crystal, system, theory, remark, initial-state gallium 1s core-electron binding energy minus its mean value in the film without defects [eV], initial-state chemical shift of the Ga 1s XPS binding energy from the same atom's defect-free value [eV]
amorphous gallium zinc oxide with an atomic Ga:Zn ratio of 1:2, "Ga atom (bonded to 4 O; 3.01 Å from the defect) at interstitial H (charge +1; as a hydroxyl; nearest metals Ga at 2.5 Å, Zn at 2.5 Å, Zn at 2.8 Å, Ga at 3.0 Å and Zn at 3.3 Å)", DFT (r2SCAN), "not checked against measurements; a learned potential made the glass; includes a lasting rearrangement of the glass; without the cell's charged background, about 0.2 eV higher per unit of positive charge; with the core hole its sign may differ", 0.14, 0.17
amorphous gallium zinc oxide with an atomic Ga:Zn ratio of 5:1, "Ga atom (bonded to 4 O; 2.47 Å from the defect) at an O vacancy holding one H (charge +1; as H on metal; the missing O was bonded to 3 Ga; nearest metals Ga at 1.7 Å, Ga at 2.3 Å, Ga at 2.5 Å, Ga at 2.9 Å and Ga at 3.3 Å)", DFT (r2SCAN), "not checked against measurements; a learned potential made the glass; without the cell's charged background, about 0.2 eV higher per unit of positive charge; with the core hole its sign may differ", 0.13, 0.29
amorphous In-Ga-Zn oxide (In:Ga:Zn = 1:4:1), "Ga atom (bonded to 4 O; 3.57 Å from the defect) at an O vacancy holding one H (charge -1; as H on metal; the missing O was bonded to 1 In, 1 Ga and 1 Zn; nearest metals Ga at 1.5 Å, In at 1.8 Å, Zn at 2.3 Å, In at 3.4 Å and Ga at 3.6 Å)", DFT (r2SCAN), "not checked against measurements; a learned potential made the glass; metals trap two of the electrons, and in HSE06 such forms are almost never as stable as charge +1; without the cell's charged background, about 0.2 eV higher per unit of positive charge; with the core hole its sign may differ", -0.21, -0.03
amorphous gallium zinc oxide with an atomic Ga:Zn ratio of 2:1, "Ga atom (neighbours O at 1.84, 1.90, 2.04 and 2.18 Å; H at 1.55 Å; nearest metal Ga at 2.85 Å; 1.55 Å from the defect) at an O vacancy holding one H (charge -1; as H on metal; the missing O was bonded to 3 Ga; nearest metals Ga at 1.7 Å, Ga at 1.8 Å, Ga at 2.2 Å, Zn at 2.9 Å and Ga at 3.1 Å)", DFT (r2SCAN), "not checked against measurements; a learned potential made the glass; metals trap two of the electrons; without the cell's charged background, about 0.2 eV higher per unit of positive charge; with the core hole its sign may differ", -0.11, -0.28
amorphous In-Ga oxide (In:Ga = 1:5), "Ga atom (neighbours O at 1.82, 1.86, 1.88 and 1.97 Å; nearest metal Ga at 2.75 Å; 2.55 Å from the defect) at an O vacancy (charge +2; the missing O was bonded to 1 In and 2 Ga; nearest metals Ga at 2.4 Å, Ga at 2.6 Å, In at 2.6 Å, In at 3.0 Å and Ga at 3.1 Å)", DFT (r2SCAN), "not checked against measurements; a learned potential made the glass; includes a lasting rearrangement of the glass; without the cell's charged background, about 0.2 eV higher per unit of positive charge; with the core hole its sign may differ", 0.60, 0.59
a-Ga2O3, "Ga atom (bonded to 4 O; 3.27 Å from the defect) at an O vacancy holding one H (charge +1; as H on metal; the missing O was bonded to 3 Ga; nearest metals Ga at 1.6 Å, Ga at 2.8 Å, Ga at 3.0 Å, Ga at 3.1 Å and Ga at 3.3 Å)", DFT (r2SCAN), "not checked against measurements; a learned potential made the glass; without the cell's charged background, about 0.2 eV higher per unit of positive charge; with the core hole its sign may differ", -0.11, 0.18
amorphous indium gallium zinc oxide with an atomic ratio of In:Ga:Zn = 2:1:3, "Ga atom (bonded to 4 O; to 5 O without the defect; 2.32 Å from the defect) at an O vacancy (charge 0; the missing O was bonded to 1 In, 1 Ga and 2 Zn; nearest metals Zn at 1.6 Å, Zn at 1.6 Å, In at 2.0 Å, Ga at 2.3 Å and Zn at 3.3 Å)", DFT (r2SCAN), not checked against measurements; a learned potential made the glass; with the core hole its sign may differ, 0.40, 0.33
amorphous indium gallium zinc oxide with an atomic ratio of In:Ga:Zn = 1:3:6, "Ga atom (bonded to 4 O; 2.46 Å from the defect) at an O vacancy (charge +2; the missing O was bonded to 1 Ga and 3 Zn; nearest metals Zn at 2.0 Å, Zn at 2.1 Å, Zn at 2.1 Å, Ga at 2.5 Å and Zn at 3.2 Å)", DFT (r2SCAN), "not checked against measurements; a learned potential made the glass; without the cell's charged background, about 0.2 eV higher per unit of positive charge; with the core hole its sign may differ", 0.24, 0.35
amorphous In-Ga oxide (In:Ga = 1:2), "Ga atom (bonded to 4 O; 2.60 Å from the defect) at an O vacancy (charge +2; the missing O was bonded to 1 In and 2 Ga; nearest metals Ga at 1.8 Å, In at 2.1 Å, Ga at 2.6 Å, Ga at 3.2 Å and In at 3.3 Å)", DFT (r2SCAN), "not checked against measurements; a learned potential made the glass; includes a lasting rearrangement of the glass; without the cell's charged background, about 0.2 eV higher per unit of positive charge; with the core hole its sign may differ", 0.87, 0.57
amorphous indium gallium zinc oxide with an atomic ratio of In:Ga:Zn = 3:2:1, "Ga atom (neighbours O at 1.88, 1.91, 1.91 and 2.00 Å; H at 1.69 Å; nearest metal Zn at 2.91 Å; 1.69 Å from the defect) at interstitial H (charge -1; as H on metal; nearest metals Ga at 1.7 Å, In at 2.1 Å, In at 2.1 Å, In at 2.9 Å and Ga at 3.2 Å)", DFT (r2SCAN), "not checked against measurements; a learned potential made the glass; usually not the lowest form at this charge; without the cell's charged background, about 0.2 eV higher per unit of positive charge; with the core hole its sign may differ", 0.05, -0.10
amorphous In-Ga-Zn oxide (In:Ga:Zn = 2:1:2), "Ga atom (bonded to 4 O; 2.31 Å from the defect) at interstitial H (charge -1; as a hydroxyl; nearest metals Ga at 2.3 Å, Zn at 2.4 Å, In at 2.9 Å, Zn at 3.1 Å and In at 3.3 Å)", DFT (r2SCAN), "not checked against measurements; a learned potential made the glass; the structure isn't a minimum in HSE06; metals trap two of the electrons, and in HSE06 such forms are almost never as stable as charge +1; includes a lasting rearrangement of the glass; without the cell's charged background, about 0.2 eV higher per unit of positive charge; with the core hole its sign may differ", -0.33, 0.21
amorphous indium gallium oxide with an atomic In:Ga ratio of 2:1, "Ga atom (with a share of the trapped electrons; neighbours O at 1.90, 1.97 and 2.02 Å; nearest metal In at 3.17 Å; 1.74 Å from the defect) at an O vacancy (charge 0; the missing O was bonded to 1 In and 2 Ga; nearest metals Ga at 1.7 Å, Ga at 2.0 Å, In at 2.4 Å, In at 2.9 Å and Ga at 3.7 Å)", DFT (r2SCAN), not checked against measurements; a learned potential made the glass; it may ionize in a larger cell; with the core hole its sign may differ, 0.12, -0.06
amorphous indium gallium oxide with an atomic In:Ga ratio of 3:1, "Ga atom (bonded to 5 O; 2.61 Å from the defect) at an O vacancy (charge +2; the missing O was bonded to 3 In and 1 Ga; nearest metals In at 2.1 Å, In at 2.2 Å, In at 2.6 Å, Ga at 2.6 Å and In at 3.6 Å)", DFT (r2SCAN), "not checked against measurements; a learned potential made the glass; without the cell's charged background, about 0.2 eV higher per unit of positive charge; with the core hole its sign may differ", -0.04, 0.06
amorphous indium gallium zinc oxide with an atomic ratio of In:Ga:Zn = 1:2:1, "Ga atom (bonded to 4 O; 3.49 Å from the defect) at an O vacancy holding one H (charge -1; as H on metal; the missing O was bonded to 1 In, 1 Ga and 1 Zn; nearest metals Ga at 1.8 Å, Zn at 2.1 Å, In at 2.6 Å, Zn at 3.0 Å and Ga at 3.2 Å)", DFT (r2SCAN), "not checked against measurements; a learned potential made the glass; it may ionize in a larger cell; metals trap two of the electrons, and in HSE06 such forms are almost never as stable as charge +1; without the cell's charged background, about 0.2 eV higher per unit of positive charge; with the core hole its sign may differ", -0.18, -0.01
amorphous indium gallium zinc oxide with an atomic ratio of In:Ga:Zn = 1:1:2, "Ga atom (bonded to 4 O; 3.73 Å from the defect) (the lower in shift of 2 such) at an O vacancy with one H 4.8 Å away (charge -1; as H on metal; the missing O was bonded to 1 In and 2 Zn; the metals nearest to the vacant site are In at 1.4 Å, Zn at 2.0 Å, Zn at 2.5 Å, Zn at 3.1 Å and Zn at 3.3 Å)", DFT (r2SCAN), "not checked against measurements; a learned potential made the glass; metals trap two of the electrons, and in HSE06 such forms are almost never as stable as charge +1; without the cell's charged background, about 0.2 eV higher per unit of positive charge; with the core hole its sign may differ", -0.02, 0.12
amorphous indium gallium zinc oxide with an atomic ratio of In:Ga:Zn = 2:3:1, "Ga atom (bonded to 4 O; 3.51 Å from the defect) at interstitial H (charge +1; as a hydroxyl; nearest metals In at 2.5 Å, In at 2.6 Å, In at 2.8 Å, In at 2.9 Å and Ga at 3.1 Å)", DFT (r2SCAN), "not checked against measurements; a learned potential made the glass; without the cell's charged background, about 0.2 eV higher per unit of positive charge; with the core hole its sign may differ", 0.28, 0.03
amorphous In-Ga-Zn oxide (In:Ga:Zn = 1:3:2), "Ga atom (bonded to 4 O; 3.33 Å from the defect) at interstitial H (charge +1; as a hydroxyl; nearest metals Ga at 2.5 Å, Ga at 2.5 Å, Ga at 3.3 Å, Zn at 3.4 Å and Ga at 3.5 Å)", DFT (r2SCAN), "not checked against measurements; a learned potential made the glass; without the cell's charged background, about 0.2 eV higher per unit of positive charge; with the core hole its sign may differ", 0.34, 0.07
amorphous gallium zinc oxide with an atomic Ga:Zn ratio of 1:5, "Ga atom (bonded to 4 O; 3.63 Å from the defect) at an O vacancy (charge +2; the missing O was bonded to 2 Ga and 1 Zn; nearest metals Ga at 2.1 Å, Zn at 2.6 Å, Zn at 3.0 Å, Ga at 3.3 Å and Zn at 3.4 Å)", DFT (r2SCAN), "not checked against measurements; a learned potential made the glass; without the cell's charged background, about 0.2 eV higher per unit of positive charge; with the core hole its sign may differ", 0.10, 0.07
non-crystalline InGaZnO4 formed by cooling at 3 kelvin per picosecond, "Ga atom (bonded to 5 O; to 4 O without the defect; 3.17 Å from the defect) at an O vacancy (charge +2; the missing O was bonded to 1 Ga and 2 Zn; nearest metals Zn at 2.1 Å, Ga at 2.1 Å, Zn at 2.9 Å, In at 2.9 Å and Ga at 3.1 Å)", DFT (r2SCAN), "not checked against measurements; a learned potential made the glass; includes a lasting rearrangement of the glass; without the cell's charged background, about 0.2 eV higher per unit of positive charge; with the core hole its sign may differ", -0.30, -0.35